Simulation summary

- bare Pd(111), surface Pd atom (bonded to 9 Pd, and to Br of the adsorbate; level with the adsorbate-free surface's top heavy atom; one of 3 alike) beside reacted HBr (split into Br (on Pd) and H (on Pd)), coverage 0.95 per nm²: PBEsol ΔSCF on r2SCAN+rVV10 geometries (remark: other products may be lower) Pd 3d5/2 binding energy (referenced to the Fermi level, calibrated to one measured line) 335.05 eV, Pd 3d5/2 core-level shift with respect to the substrate line -0.04 eV